Simulation summary

| Formula | Case | Method | Remark | Voronoi atomic spin population ρ [electrons] |
|---|---|---|---|---|
| silicon | point defect Reᵢ, charge 0, spin 1/2, about D2 symmetry, nucleus: Si with 4 Si at 2.35 to 2.39 Å and 1 Re at 2.72 Å, 2.72 Å from the atom with the most spin, mean of 2 alike, the higher in isotropic coupling's size of 2 such | PBEsol on HSE06 geometries | not a gapped ground state in this method; sensitive to the k-mesh | 0.013 |